| Compound | Symmetry | Functional | Theoretical direct band gap [eV] |
|---|---|---|---|
| Y<sub>2</sub>WO<sub>6</sub> | I-42m | HSE | 5.88 |